Computed values

Zr4TiV3As4 (space group C2/m) by r²SCAN -> density of states within about 0.4 eV of the Fermi energy 0.498 states/eV per atom, max. Γ phonon freq. (computed cell) 327.8 1/cm, ZrTiAs–ZrVAs mixing energy (I4/mmm endmembers as reference) -7.287 meV/atom
VTaO4 (space group F222) by r²SCAN (remark: not the ground state) -> density of states within about 0.4 eV of the Fermi energy 0.320 states/eV per atom, max. Γ phonon freq. (computed cell) 913.5 1/cm, largest atomic spin magnetic moment 1.570 Bohr magnetons
Zr4Ti4Si3Ge (space group I4mm) by HISS -> density of states within about 0.4 eV of the Fermi energy 0.571 states/eV per atom, ZrTiSi–ZrTiGe mixing energy (P4/nmm endmembers as reference) -0.374 meV/atom
FePtNi2 (space group F222) by HSE -> density of states within about 0.4 eV of the Fermi energy 0.286 states/eV per atom, spin polarization P close to the Fermi level -34.88 %, largest atomic spin magnetic moment 3.572 Bohr magnetons
Ba2Au2Ag2Sn3Ge (space group C2) by GGA-PBEsol -> density of states within about 0.4 eV of the Fermi energy 0.371 states/eV per atom, shear modulus (VRH average) 27.82 GPa, modulus of elasticity (Hill average) 72.86 GPa, max. Γ phonon freq. (computed cell) 198.3 1/cm, Poisson's ratio (Hill) 0.309, polycrystalline longitudinal sound velocity 3.394 km s⁻¹
SrCu3SO3 (space group Pm) by GGA-PBEsol -> density of states within about 0.4 eV of the Fermi energy 0.288 states/eV per atom, max. Γ phonon freq. (computed cell) 561.4 1/cm
Zr4Hf4SiGe3 (space group I4mm) by GGA-PBEsol -> density of states within about 0.4 eV of the Fermi energy 0.673 states/eV per atom, shear modulus (VRH average) 58.23 GPa, modulus of elasticity (Hill average) 151.9 GPa, C11 234.4 GPa, C12 56.33 GPa, C13 76.93 GPa
Ga3N2As (space group Imm2) by r²SCAN -> density of states within about 0.4 eV of the Fermi energy 0.036 states/eV per atom, max. Γ phonon freq. (computed cell) 599.9 1/cm
Ba2Cu3O5 (space group Cmmm) by HSE -> density of states within about 0.4 eV of the Fermi energy 0.215 states/eV per atom
Y6Zn3AlGa2 (space group Immm) by HISS -> density of states within about 0.4 eV of the Fermi energy 0.452 states/eV per atom
WPtMo2S8 (space group P-6m2) by rVV10 -> density of states within about 0.4 eV of the Fermi energy 0.255 states/eV per atom
ZrTiCl4F2 (space group I4/mmm) by GGA-PBEsol -> density of states within about 0.4 eV of the Fermi energy 0.484 states/eV per atom, spin polarization P close to the Fermi level 57.83 %, shear modulus (VRH average) 28.33 GPa, modulus of elasticity (Hill average) 72.97 GPa, max. Γ phonon freq. (computed cell) 495.6 1/cm, largest atomic spin magnetic moment 1.013 Bohr magnetons